According to HISS, Al-site Ag (Ag_Al) in wurtzite aluminum nitride in P6_3mc, #186 (total spin moment of 2 μB in the 0 charge state and 1 μB in the -1 charge state) (remark: such values missed their lab check) has a Franck–Condon shift d_FC in charge state 0, from the geometry of charge state -1 of 0.55 eV, a Huang-Rhys parameter for charge state 0, from the relaxed geometry of charge state -1 of 8.6, an effective vibrational energy ħΩ of the charge 0 state along the 0/-1 configuration coordinate of 51 meV, a Franck–Condon shift d_FC in charge state -1, from the geometry of charge state 0 of 0.58 eV, a Huang-Rhys parameter for charge state -1, from the relaxed geometry of charge state 0 of 8.7 and an effective vibrational energy ħΩ of the charge -1 state along the 0/-1 configuration coordinate of 54 meV.
At the DD-r²SCAN level, a Pt interstitial defect (Pt_i) in alpha-alumina (net spin moment: 1 μB for charge -1, 0 μB for charge -2, metastable defect configuration for charge -2) (remark: one charge is never the lowest (negative U); such values missed their lab check) shows a Franck–Condon shift d_FC in charge state -1, from the geometry of charge state -2 of 1.57 eV, a Huang-Rhys parameter for charge state -1, from the relaxed geometry of charge state -2 of 48, an effective vibrational energy ħΩ of the charge -1 state along the -1/-2 configuration coordinate of 26 meV, a Franck–Condon shift d_FC in charge state -2, from the geometry of charge state -1 of 1.81 eV, a Huang-Rhys parameter for charge state -2, from the relaxed geometry of charge state -1 of 36 and an effective vibrational energy ħΩ of the charge -2 state along the -1/-2 configuration coordinate of 44 meV.
According to HISS, Si-site Sc paired with Si-site vanadium in 4H-silicon carbide (Si(k) and Si(k) sites, total magnetization 1 μ_B (q = +1) and 0 μ_B (q = 0), metastable structure at q = 0) (remark: such values missed their lab check) has a Franck–Condon shift d_FC in charge state +1, from the geometry of charge state 0 of 0.49 eV, a Huang-Rhys parameter for charge state +1, from the relaxed geometry of charge state 0 of 8.1, an effective vibrational energy ħΩ of the charge +1 state along the +1/0 configuration coordinate of 54 meV, a Franck–Condon shift d_FC in charge state 0, from the geometry of charge state +1 of 0.53 eV, a Huang-Rhys parameter for charge state 0, from the relaxed geometry of charge state +1 of 8.6 and an effective vibrational energy ħΩ of the charge 0 state along the +1/0 configuration coordinate of 56 meV.
According to HSE06, a S–vacancy defect pair (S_O–V_O) in monoclinic gallium oxide (O sites: CN = 3 to Ga, d_avg = 1.91 Å, and CN = 3 to Ga, d_avg = 1.87 Å, M = 1 μB (q = +1), 0 μB (q = 0), metastable at q = +1) (remark: one charge is never the lowest (negative U); such values missed their lab check) has a Franck–Condon shift d_FC in charge state +1, from the geometry of charge state 0 of 1.07 eV, a Huang-Rhys parameter for charge state +1, from the relaxed geometry of charge state 0 of 38, an effective vibrational energy ħΩ of the charge +1 state along the +1/0 configuration coordinate of 23 meV, a Franck–Condon shift d_FC in charge state 0, from the geometry of charge state +1 of 1.27 eV, a Huang-Rhys parameter for charge state 0, from the relaxed geometry of charge state +1 of 37 and an effective vibrational energy ħΩ of the charge 0 state along the +1/0 configuration coordinate of 29 meV.
At the DD-r²SCAN level, Zr on Si's site next to interstitial H in α-quartz SiO2 in P3221 (net spin 0 μB at charge +1 and 1 μB at charge 0) (remark: one charge is never the lowest (negative U); such values missed their lab check) shows a Franck–Condon shift d_FC in charge state +1, from the geometry of charge state 0 of 1.36 eV, a Huang-Rhys parameter for charge state +1, from the relaxed geometry of charge state 0 of 49, an effective vibrational energy ħΩ of the charge +1 state along the +1/0 configuration coordinate of 22 meV, a Franck–Condon shift d_FC in charge state 0, from the geometry of charge state +1 of 1.49 eV, a Huang-Rhys parameter for charge state 0, from the relaxed geometry of charge state +1 of 48 and an effective vibrational energy ħΩ of the charge 0 state along the +1/0 configuration coordinate of 25 meV.
At the DD-r²SCAN level, La-site Ni (Ni_La) in hexagonal lanthanum oxide (total spin moment of 5 μB in the +2 charge state and 4 μB in the +1 charge state) (remark: the same atoms are lower as another defect; the spin is unsure; such values missed their lab check) shows a Franck–Condon shift d_FC in charge state +2, from the geometry of charge state +1 of 1.08 eV and a Franck–Condon shift d_FC in charge state +1, from the geometry of charge state +2 of 1.32 eV.
According to r2SCAN, an In–In defect pair (In_Ge–In_Ge) in alpha-germanium (total spin moment of 1 μB in the -1 charge state and 0 μB in the -2 charge state) (remark: the pair isn't bound at some charges; one charge would lose its carrier to a band; such values missed their lab check) has a Franck–Condon shift d_FC in charge state -1, from the geometry of charge state -2 of 0.11 eV, a Huang-Rhys parameter for charge state -1, from the relaxed geometry of charge state -2 of 7.4, an effective vibrational energy ħΩ of the charge -1 state along the -1/-2 configuration coordinate of 14 meV, a Franck–Condon shift d_FC in charge state -2, from the geometry of charge state -1 of 0.12 eV, a Huang-Rhys parameter for charge state -2, from the relaxed geometry of charge state -1 of 7.8 and an effective vibrational energy ħΩ of the charge -2 state along the -1/-2 configuration coordinate of 16 meV.
According to r2SCAN, a vacancy–O defect pair (V_Si–O_i) in zinc-blende Si0.5Ge0.5 in F-43m, #216 (chemically ordered alloy, total spin moment of 1 μ_B in the -1 charge state and 0 μ_B in the -2 charge state) (remark: the same atoms are lower as another defect; such values missed their lab check) has a Franck–Condon shift d_FC in charge state -1, from the geometry of charge state -2 of 0.12 eV, a Huang-Rhys parameter for charge state -1, from the relaxed geometry of charge state -2 of 8.5, an effective vibrational energy ħΩ of the charge -1 state along the -1/-2 configuration coordinate of 15 meV, a Franck–Condon shift d_FC in charge state -2, from the geometry of charge state -1 of 0.13 eV, a Huang-Rhys parameter for charge state -2, from the relaxed geometry of charge state -1 of 8.6 and an effective vibrational energy ħΩ of the charge -2 state along the -1/-2 configuration coordinate of 15 meV.
According to HISS, Ta on Hf's site in HfZrO4 in Pc (net spin 2 μB at charge -1 and 1 μB at charge -2) (remark: one charge is never the lowest (negative U); such values missed their lab check) has a Franck–Condon shift d_FC in charge state -1, from the geometry of charge state -2 of 1.78 eV, a Huang-Rhys parameter for charge state -1, from the relaxed geometry of charge state -2 of 68, an effective vibrational energy ħΩ of the charge -1 state along the -1/-2 configuration coordinate of 23 meV and an effective vibrational energy ħΩ of the charge -2 state along the -1/-2 configuration coordinate of 23 meV.
According to HISS, Mo on In's site next to a vacancy of In in bixbyite In2O3 in Ia-3 (on the In site with 6 O neighbours at a mean 2.19 Å and the In site with 6 O neighbours at a mean 2.19 Å, net spin 1 μB at charge +3 and 0 μB at charge +2) (remark: one charge is never the lowest (negative U); a lower electronic state was found; such values missed their lab check) has a Franck–Condon shift d_FC in charge state +3, from the geometry of charge state +2 of 1.60 eV, a Huang-Rhys parameter for charge state +3, from the relaxed geometry of charge state +2 of 46, an effective vibrational energy ħΩ of the charge +3 state along the +3/+2 configuration coordinate of 33 meV, a Franck–Condon shift d_FC in charge state +2, from the geometry of charge state +3 of 1.59 eV, a Huang-Rhys parameter for charge state +2, from the relaxed geometry of charge state +3 of 47 and an effective vibrational energy ħΩ of the charge +2 state along the +3/+2 configuration coordinate of 31 meV.
At the HSE06 level, a F–In defect pair (F_O–In_Hf) in monoclinic hafnium oxide in P2_1/c, #14 (oxygen site having 3 hafnium neighbours, mean distance 2.08 Å, excess of spin-up over spin-down worth 1 μB at charge -1 and 0 μB at charge -2) (remark: one charge is never the lowest (negative U); it has rearranged away from the named sites; from an extrapolated curve; such values missed their lab check) shows a Franck–Condon shift d_FC in charge state -2, from the geometry of charge state -1 of 1.70 eV.
According to DD-r²SCAN, Ni on Sn's site in rutile SnO2 in P42/mnm (net spin 1 μB at charge +1 and 0 μB at charge 0) (remark: a lower electronic state was found; such values missed their lab check) has a Franck–Condon shift d_FC in charge state +1, from the geometry of charge state 0 of 1.04 eV, a Huang-Rhys parameter for charge state +1, from the relaxed geometry of charge state 0 of 31, an effective vibrational energy ħΩ of the charge +1 state along the +1/0 configuration coordinate of 27 meV, a Franck–Condon shift d_FC in charge state 0, from the geometry of charge state +1 of 1.15 eV, a Huang-Rhys parameter for charge state 0, from the relaxed geometry of charge state +1 of 31 and an effective vibrational energy ħΩ of the charge 0 state along the +1/0 configuration coordinate of 32 meV.
According to r2SCAN, Al on Si's site next to a vacancy of N in β-Si3N4 in P63/m (on the N site with 3 Si neighbours at a mean 1.73 Å, net spin 0 μB at charge 0 and 1 μB at charge -1) (remark: such values missed their lab check) has a Franck–Condon shift d_FC in charge state 0, from the geometry of charge state -1 of 0.99 eV, a Huang-Rhys parameter for charge state 0, from the relaxed geometry of charge state -1 of 27, an effective vibrational energy ħΩ of the charge 0 state along the 0/-1 configuration coordinate of 31 meV, a Franck–Condon shift d_FC in charge state -1, from the geometry of charge state 0 of 1.10 eV, a Huang-Rhys parameter for charge state -1, from the relaxed geometry of charge state 0 of 25 and an effective vibrational energy ħΩ of the charge -1 state along the 0/-1 configuration coordinate of 38 meV.
According to HSE06, an Au–S defect pair (Au_Si–S_Si) in c-silicon (total spin moment of 1 μB in the 0 charge state and 0 μB in the -1 charge state) (remark: such values missed their lab check) has a Franck–Condon shift d_FC in charge state 0, from the geometry of charge state -1 of 0.15 eV, a Huang-Rhys parameter for charge state 0, from the relaxed geometry of charge state -1 of 9.3, an effective vibrational energy ħΩ of the charge 0 state along the 0/-1 configuration coordinate of 16 meV, a Franck–Condon shift d_FC in charge state -1, from the geometry of charge state 0 of 0.13 eV, a Huang-Rhys parameter for charge state -1, from the relaxed geometry of charge state 0 of 8.7 and an effective vibrational energy ħΩ of the charge -1 state along the 0/-1 configuration coordinate of 15 meV.
At the HSE06 level, a manganese-on-yttrium substitution in cubic yttrium oxide (Y site, CN = 6 (O), d_avg = 2.28 Å, M = 4 μB (q = 0), 5 μB (q = -1)) (remark: such values missed their lab check) shows a Franck–Condon shift d_FC in charge state 0, from the geometry of charge state -1 of 1.65 eV, a Huang-Rhys parameter for charge state 0, from the relaxed geometry of charge state -1 of 37, an effective vibrational energy ħΩ of the charge 0 state along the 0/-1 configuration coordinate of 42 meV, a Franck–Condon shift d_FC in charge state -1, from the geometry of charge state 0 of 1.84 eV, a Huang-Rhys parameter for charge state -1, from the relaxed geometry of charge state 0 of 51 and an effective vibrational energy ħΩ of the charge -1 state along the 0/-1 configuration coordinate of 33 meV.
According to DD-r²SCAN, the Mg–vacancy pair (Mg_C–V_C) in carbon (C) in Fd-3m, #227 (net spin moment: 0 μB for charge 0, 1 μB for charge -1, metastable defect configuration for charge -1) (remark: may be a broken-symmetry spin state; such values missed their lab check) has a Franck–Condon shift d_FC in charge state 0, from the geometry of charge state -1 of 0.17 eV, a Huang-Rhys parameter for charge state 0, from the relaxed geometry of charge state -1 of 2.2, an effective vibrational energy ħΩ of the charge 0 state along the 0/-1 configuration coordinate of 77 meV, a Franck–Condon shift d_FC in charge state -1, from the geometry of charge state 0 of 0.17 eV, a Huang-Rhys parameter for charge state -1, from the relaxed geometry of charge state 0 of 2.1 and an effective vibrational energy ħΩ of the charge -1 state along the 0/-1 configuration coordinate of 79 meV.